Simulation summary

Task: estimate the r²SCAN with semicore states result for a Zn atom (bonded to 4 O at 1.94 to 2.01 Å) in amorphous InGaZnO_x (In/Ga/Zn molar ratio 1/3/2) (defect-free, melt-quenched sample 4) (remark: such values missed their lab check; a learned potential made the glass).
Answer: C_Q (e²qQ/h) of ⁶⁷Zn -13.1 MHz

Q: What does LAK on r²SCAN geometries give for a Zn atom (bonded to 5 O; to 6 O without the defect; 2.32 Å from the defect) at an O vacancy holding one H (charge +1; as H on metal; the missing O was bonded to 2 In, 1 Ga and 1 Zn; nearest metals Ga at 2.0 Å, In at 2.3 Å, Zn at 2.3 Å, In at 2.4 Å and Zn at 3.3 Å) in InGaZnO₄ (amorphous) (remark: such values missed their lab check; a learned potential made the glass)?
A: The C_Q (e²qQ/h) of ⁶⁷Zn is 16.2 MHz.

Task: estimate the r2SCAN meta-GGA result for a Zn atom (bonded to 5 O at 1.98 to 2.32 Å) in amorphous InZnO_x (In/Zn = 1/1) (defect-free, melt-quenched sample 1) (remark: such values missed their lab check; a learned potential made the glass).
Answer: C_Q (e²qQ/h) of ⁶⁷Zn 34.4 MHz and quadrupolar asymmetry 0.47

Task: estimate the r²SCAN with semicore states result for a Zn atom (bonded to 4 O at 1.93 to 2.08 Å) in amorphous InGaZnO_x (In/Ga/Zn molar ratio 5/1/3) (defect-free, melt-quenched sample 3) (remark: such values missed their lab check; a learned potential made the glass).
Answer: C_Q (e²qQ/h) of ⁶⁷Zn 23.3 MHz

Q: What does r2SCAN meta-GGA give for a Zn atom (bonded to 5 O; 3.75 Å from the defect) at interstitial H (charge -1; as H on metal; nearest metals In at 1.8 Å, Zn at 2.3 Å, In at 2.8 Å, Zn at 3.0 Å and Zn at 3.1 Å) in amorphous In-Ga-Zn oxide (In:Ga:Zn = 4:2:3) (remark: such values missed their lab check; a learned potential made the glass; usually not the lowest form at this charge)?
A: The C_Q (e²qQ/h) of ⁶⁷Zn is -9.8 MHz and the quadrupolar asymmetry is 0.41.

Q: What does LAK on r²SCAN geometries give for a Zn atom (bonded to 4 O; 3.97 Å from the defect) at interstitial H (charge -1; as a hydroxyl; nearest metals Ga at 2.4 Å, Zn at 2.5 Å, Zn at 2.5 Å, Zn at 2.6 Å and Zn at 3.0 Å) in amorphous Ga-Zn oxide (Ga:Zn = 1:5) (remark: such values missed their lab check; a learned potential made the glass; it may ionize in a larger cell; metals trap two of the electrons, and in HSE06 such forms are almost never as stable as charge +1; includes a lasting rearrangement of the glass)?
A: The C_Q (e²qQ/h) of ⁶⁷Zn is -13.9 MHz.

Q: What does r²SCAN with semicore states give for a Zn atom (bonded to 4 O at 1.89 to 2.00 Å) in amorphous In-Ga-Zn oxide (In:Ga:Zn = 1:1:2) (defect-free, quenched sample 6) (remark: such values missed their lab check; a learned potential made the glass; the sign means little, as η is near 1)?
A: The C_Q (e²qQ/h) of ⁶⁷Zn is 11.4 MHz.

Q: What does r2SCAN meta-GGA give for a Zn atom (bonded to 5 O at 1.96 to 2.16 Å) in amorphous InGaZnO_x (In/Ga/Zn molar ratio 2/1/3) (defect-free, melt-quenched sample 2) (remark: such values missed their lab check; a learned potential made the glass)?
A: The C_Q (e²qQ/h) of ⁶⁷Zn is 30.4 MHz and the quadrupolar asymmetry is 0.63.

Task: estimate the r2SCAN meta-GGA result for a Zn atom (bonded to 3 O and 1 H; to 4 O without the defect; 1.69 Å from the defect) at an O vacancy holding one H (charge -1; as H on metal; the missing O was bonded to 4 Zn; nearest metals Zn at 1.6 Å, Zn at 1.8 Å, Zn at 1.9 Å, Zn at 2.1 Å and Zn at 2.9 Å) in amorphous Ga-Zn oxide (Ga:Zn = 1:2) (remark: such values missed their lab check; a learned potential made the glass; it may ionize in a larger cell; metals trap two of the electrons, and in HSE06 such forms are almost never as stable as charge +1).
Answer: C_Q (e²qQ/h) of ⁶⁷Zn 19.7 MHz and quadrupolar asymmetry 0.54

Task: estimate the LAK on r²SCAN geometries result for a Zn atom (bonded to 4 O at 1.92 to 2.03 Å) in amorphous InGaZnO_x (In/Ga/Zn molar ratio 1/1/4) (defect-free, melt-quenched sample 4) (remark: such values missed their lab check; a learned potential made the glass).
Answer: C_Q (e²qQ/h) of ⁶⁷Zn 21.5 MHz

Task: estimate the HSE06 on r²SCAN geometries result for a Zn atom (bonded to 4 O; 3.26 Å from the defect) at interstitial H (charge -1; as H on metal; nearest metals Zn at 1.6 Å, In at 1.9 Å, In at 3.0 Å, Zn at 3.3 Å and Zn at 3.3 Å) in amorphous InGaZnO_x (In/Ga/Zn molar ratio 2/2/1) (remark: such values missed their lab check; a learned potential made the glass; usually not the lowest form at this charge; includes a lasting rearrangement of the glass).
Answer: C_Q (e²qQ/h) of ⁶⁷Zn -28.0 MHz

Task: estimate the LAK on r²SCAN geometries result for a Zn atom (bonded to 5 O; 3.15 Å from the defect) at an O vacancy (charge 0; the missing O was bonded to 2 In and 2 Zn; nearest metals In at 1.8 Å, Zn at 2.0 Å, Zn at 2.1 Å, In at 2.4 Å and Zn at 3.2 Å) in amorphous In-Ga-Zn oxide (In:Ga:Zn = 3:1:1) (remark: such values missed their lab check; a learned potential made the glass).
Answer: C_Q (e²qQ/h) of ⁶⁷Zn -25.5 MHz

Task: estimate the HSE06 on r²SCAN geometries result for a Zn atom (bonded to 4 O and 1 H; to 4 O without the defect; 1.71 Å from the defect) at interstitial H (charge -1; as H on metal; nearest metals Zn at 1.6 Å, Zn at 1.7 Å, Ga at 2.3 Å, Zn at 2.8 Å and In at 3.1 Å) in amorphous InGaZnO_x (In/Ga/Zn molar ratio 1/3/6) (remark: such values missed their lab check; a learned potential made the glass; usually not the lowest form at this charge).
Answer: C_Q (e²qQ/h) of ⁶⁷Zn -19.9 MHz

Q: What does HSE06 on r²SCAN geometries give for a Zn atom (bonded to 4 O; 2.90 Å from the defect) at an O vacancy (charge +2; the missing O was bonded to 3 In and 1 Zn; nearest metals In at 2.4 Å, In at 2.4 Å, In at 2.4 Å, Zn at 2.9 Å and In at 3.2 Å) in amorphous InGaZnO_x (In/Ga/Zn molar ratio 3/1/2) (remark: such values missed their lab check; a learned potential made the glass)?
A: The C_Q (e²qQ/h) of ⁶⁷Zn is -24.2 MHz.

Q: What does r2SCAN meta-GGA give for a Zn atom (bonded to 4 O at 1.90 to 1.99 Å) in amorphous InGaZnO_x (In/Ga/Zn molar ratio 5/1/6) (defect-free, melt-quenched sample 2) (remark: such values missed their lab check; a learned potential made the glass)?
A: The C_Q (e²qQ/h) of ⁶⁷Zn is -14.3 MHz and the quadrupolar asymmetry is 0.44.

Task: estimate the r2SCAN meta-GGA result for a Zn atom (bonded to 4 O; 2.83 Å from the defect) at interstitial H (charge +1; as a hydroxyl; nearest metals Zn at 2.3 Å, Ga at 2.4 Å, Zn at 2.6 Å, Zn at 2.8 Å and Ga at 3.1 Å) in amorphous GaZnO_x (Ga/Zn = 2/1) (remark: such values missed their lab check; a learned potential made the glass).
Answer: C_Q (e²qQ/h) of ⁶⁷Zn -15.1 MHz and quadrupolar asymmetry 0.64

Q: What does LAK on r²SCAN geometries give for a Zn atom (bonded to 4 O; 3.48 Å from the defect) at an O vacancy holding one H (charge +1; as H on metal; the missing O was bonded to 3 In; nearest metals In at 2.1 Å, In at 2.1 Å, In at 2.6 Å, In at 3.3 Å and Zn at 3.5 Å) in amorphous InGaZnO_x (In/Ga/Zn molar ratio 2/1/2) (remark: such values missed their lab check; a learned potential made the glass)?
A: The C_Q (e²qQ/h) of ⁶⁷Zn is 24.1 MHz.

Task: estimate the HSE06 on r²SCAN geometries result for a Zn atom (bonded to 3 O; to 4 O without the defect; 1.34 Å from the defect) at an O vacancy holding one H (charge -1; as H on metal; the missing O was bonded to 4 Zn; nearest metals Zn at 1.3 Å, Zn at 1.7 Å, Zn at 1.7 Å, Zn at 2.8 Å and In at 3.3 Å) in amorphous InZnO_x (In/Zn = 1/3) (remark: such values missed their lab check; a learned potential made the glass; it may ionize in a larger cell; metals trap two of the electrons, and in HSE06 such forms are almost never as stable as charge +1; includes a lasting rearrangement of the glass).
Answer: C_Q (e²qQ/h) of ⁶⁷Zn 31.6 MHz

Task: estimate the HSE06 on r²SCAN geometries result for a Zn atom (bonded to 4 O; 3.57 Å from the defect) at an O vacancy holding one H (charge +1; as H on metal; the missing O was bonded to 1 In and 2 Ga; nearest metals In at 1.9 Å, Ga at 2.4 Å, Ga at 2.7 Å, Zn at 3.2 Å and Zn at 3.3 Å) in amorphous InGaZnO_x (In/Ga/Zn molar ratio 2/1/1) (remark: such values missed their lab check; a learned potential made the glass; the sign means little, as η is near 1).
Answer: C_Q (e²qQ/h) of ⁶⁷Zn -21.7 MHz

Task: estimate the HSE06 on r²SCAN geometries result for a Zn atom (bonded to 4 O at 1.92 to 2.13 Å) (the higher in coupling of 2 such) in amorphous InZnO_x (In/Zn = 1/5) (defect-free, melt-quenched sample 2) (remark: such values missed their lab check; a learned potential made the glass).
Answer: C_Q (e²qQ/h) of ⁶⁷Zn 29.1 MHz

Q: What does r2SCAN meta-GGA give for a Zn atom (bonded to 5 O; to 4 O without the defect; 3.27 Å from the defect) at an O vacancy (charge +2; the missing O was bonded to 2 Ga and 1 Zn; nearest metals Zn at 2.2 Å, Ga at 2.3 Å, Ga at 2.6 Å, Zn at 3.3 Å and Zn at 3.5 Å) in amorphous InGaZnO_x (In/Ga/Zn molar ratio 1/2/1) (remark: such values missed their lab check; a learned potential made the glass)?
A: The C_Q (e²qQ/h) of ⁶⁷Zn is 17.8 MHz and the quadrupolar asymmetry is 0.56.

Task: estimate the LAK on r²SCAN geometries result for a Zn atom (bonded to 5 O at 1.99 to 2.27 Å) in amorphous GaZnO_x (Ga/Zn = 1/1) (defect-free, melt-quenched sample 1) (remark: such values missed their lab check; a learned potential made the glass).
Answer: C_Q (e²qQ/h) of ⁶⁷Zn 19.1 MHz

Q: What does r2SCAN meta-GGA give for a Zn atom (bonded to 5 O; 3.92 Å from the defect) at an O vacancy (charge +2; the missing O was bonded to 1 In and 3 Zn; nearest metals Zn at 2.0 Å, Zn at 2.0 Å, Zn at 2.3 Å, In at 2.7 Å and In at 3.3 Å) in amorphous InZnO_x (In/Zn = 2/1) (remark: such values missed their lab check; a learned potential made the glass)?
A: The C_Q (e²qQ/h) of ⁶⁷Zn is 8.1 MHz and the quadrupolar asymmetry is 0.45.